DFT (PBEsol) predicts that the band of the O-H stretch of hydrogen-bonded OH bonded to Si (one mode per cell) at the reacting site before the step O-HfCl3* + tBuOH → O-HfCl2(OtBu)* + HCl (earlier: HfCl4 binds at O-H and loses Cl as HCl) on Q³ α-cristobalite SiO2(101) surface (4.9 SiOH nm⁻²) (cell area 1.6 nm²) has a mean length of the stretching bonds of 0.985 Å.